Computed values

Al2SiO5 on GaN(0001), Ga dangling bond (backed by three N) (charge +1; 1.2 Å into the GaN from the interface at the Ga face (0001) of GaN; nearest its centre are Ga at 0.0 Å, N at 1.9 Å and N at 1.9 Å) in a stack by PBEsol on HSE06 geometries (remark: atoms' shifts narrowly missed their lab check; one small model of the interface) -> initial-state Ga 2p binding-energy shift caused by the defect (one atom 0.0 Å from the defect's centre) 1.60 eV, initial-state N 1s binding-energy shift caused by the defect (one atom 1.9 Å from the defect's centre, the 3rd highest in value of 3 sorts there) 0.72 eV, initial-state N 1s binding-energy shift caused by the defect (one atom 1.9 Å from the defect's centre, the 2nd highest in value of 3 sorts there) 0.88 eV, initial-state N 1s binding-energy shift caused by the defect (one atom 1.9 Å from the defect's centre, the highest in value of 3 sorts there) 1.05 eV, initial-state N 1s binding-energy shift caused by the defect (one atom 2.9 Å from the defect's centre) 0.58 eV, initial-state Ga 2p binding-energy shift caused by the defect (one atom 3.0 Å from the defect's centre, the 3rd highest in value of 3 sorts there) 0.52 eV
SiO2 on the polar faces of GaN, Ga dangling bond (backed by three N) with added Cl (charge 0; 0.1 Å into the amorphous SiO2 from the interface at the Ga face (0001) of GaN; nearest its centre are Cl at 1.2 Å, Ga at 1.2 Å and N at 2.1 Å) in a stack by PBEsol on HSE06 geometries (remark: atoms' shifts narrowly missed their lab check; one small model of the interface) -> initial-state Ga 2p binding-energy shift caused by the defect (one atom 1.2 Å from the defect's centre) 1.06 eV, initial-state N 1s binding-energy shift caused by the defect (one atom 2.1 Å from the defect's centre) 0.31 eV, initial-state Ga 2p binding-energy shift caused by the defect (one atom 2.4 Å from the defect's centre) 0.07 eV, initial-state N 1s binding-energy shift caused by the defect (one atom 2.4 Å from the defect's centre) 0.20 eV, initial-state Ga 2p binding-energy shift caused by the defect (one atom 2.8 Å from the defect's centre) 0.11 eV, initial-state O 1s binding-energy shift caused by the defect (one atom 2.9 Å from the defect's centre) -1.20 eV